First-principles data

According to r²SCAN+rVV10+SOC, a copper-for-silver substitution in intermetallic ZrNi4Ag [F-43m] (1 in 4) has an energy of substitution of -0.07 eV.
At the PBEsol level, a silver-for-ruthenium substitution in intermetallic BaRuIn3 [R-3m] (1 in 7) shows an energy of substitution of 0.88 eV.